We ran PBEsol ΔSCF on HSE06 geometries on an Al atom (bonded to 3 N at 1.88 to 1.90 Å; 1.9 Å from the defect's centre; 3.6 Å into the Al0.25Ga0.75N from the interface at the N face (000-1) of GaN) at an N vacancy (charge 0; spin moment 1 μB; 4.1 Å into the Al0.25Ga0.75N from the interface at the N face (000-1) of GaN) in a stack of pseudomorphic Al0.25Ga0.75N/GaN(0001) (remark: atoms' shifts narrowly missed their lab check; one small model of the interface; the alloy is an ordered stand-in; includes a move of the unpaired electrons, which photoemission may not show; the frozen core made Al's shifts 12% off in test molecules) and found that its Al 2p core-level shift due to final-state screening, measured from the interior average of the Al0.25Ga0.75N with the defect absent is -0.60 eV.